DFT results

| compound | symmetry | theory | polycrystalline P-wave velocity [km/s] | isotropic aggregate V_S [km/s] | elastic-constant Debye temperature T_D [K] |
|---|---|---|---|---|---|
| InAlGaP2As | C2, No. 5 | PET-OMAD-S (machine-learned potential) | 5.229 | 2.841 | 333.2 |